[HSE06] amorphous HfO2 on amorphous InGa3Zn2O8, In atom (bonded to 7 O at 2.14 to 2.50 Å; 3.0 Å from the defect's centre; 1.7 Å into the amorphous InGa3Zn2O8 from the interface) at a Ga vacancy with added 3 H (charge 0; 2.5 Å into the amorphous InGa3Zn2O8 from the interface) in a stack (remark: one small model of the interface): intrinsic-atomic-orbital (IAO) charge of In (ground state) = 1.19 e
[HSE06] amorphous InGaZnO4 with an amorphous SiO2 overlayer, In atom (bonded to 5 O at 2.04 to 2.35 Å; 2.5 Å from the defect's centre; 4.5 Å into the amorphous InGaZnO4 from the interface) at C on O's site with added H (charge +5; 5.2 Å into the amorphous InGaZnO4 from the interface) in a stack (remark: one small model of the interface; includes a wider rearrangement of the stack; an unsure alignment; atoms move off their sites): intrinsic-atomic-orbital (IAO) charge of In (ground state) = 1.22 e